Calculated properties

Q: What does DFT-PBEsol give for Cu2PdH2 (No. 139)?
A: The DOS within ~0.2 eV of EF is 0.233 states/eV per atom, the Drude plasma energy ħω_p averaged over directions is 5.576 eV, the intraband plasma energy for polarisation parallel to the basal plane is 5.708 eV, the Drude plasma frequency for light polarized along c is 5.302 eV, the mean ρ0 × λ over crystal directions is 11.28 10⁻¹⁶ Ω m² and the ab-plane ρ × λ is 9.601 10⁻¹⁶ Ω m².

Task: estimate the PBE+D3(BJ) result for hafnium(IV) telluride (No. 164).
Answer: DOS within ~0.2 eV of EF 0.301 states/eV per atom and ⟨vF⟩ 5.116 10⁵ m/s

Q: What does PBE+D3(BJ) give for MoSbBr (No. 187) (at 1 GPa)?
A: The DOS within ~0.2 eV of EF is 1.002 states/eV per atom.

Task: estimate the DFT (LDA) result for CaNi2Si2 (No. 139) (at 6 GPa).
Answer: DOS within ~0.2 eV of EF 0.561 states/eV per atom

Q: What does GFN1-xTB (tight binding) give for PbSi3Ge4 (P3m1)?
A: The DOS within ~0.2 eV of EF is 0.176 states/eV per atom, the GH is 20.15 GPa, the Hill-averaged Young's modulus is 54.35 GPa, the elastic constant C11 is 84.02 GPa, the elastic constant C12 is 51.09 GPa and the elastic constant C13 is 40.99 GPa.

Q: What does DFT-PBEsol give for MgAl3 (No. 65) (remark: doubtful: the k-mesh, or the interpolation on it, may be too coarse)?
A: The DOS within ~0.2 eV of EF is 0.346 states/eV per atom and the ⟨vF⟩ is 10.23 10⁵ m/s.

Q: What does DFT-r2SCAN give for TiTaCu2 (No. 225)?
A: The DOS within ~0.2 eV of EF is 1.112 states/eV per atom and the ⟨vF⟩ is 2.147 10⁵ m/s.

Q: What does DFT-PBEsol give for Mo2NbN3 (P-3m1)?
A: The DOS within ~0.2 eV of EF is 0.582 states/eV per atom.